Calculated properties

formula; symmetry; case; method; remark; formation energy with the Fermi level at midgap [eV]
Ruddlesden–Popper NaNdTiO4; P4/nmm, No. 129; oxygen vacancy defect (Vac_O), site 2c at 0.25 0.25 0.91, in the growth that favours it most; r2SCAN with HSE06 band edges; The perfect crystal gains by a distortion that a defect or a carrier set off in another calculation, so it is probably unstable at 0 K, and these numbers are for the undistorted form; -1.77
pyrite-type MgSe2; -; arsenic substitutional on selenium (As_Se), in the growth that favours it most; r2SCAN with HSE06 band edges; -; 1.69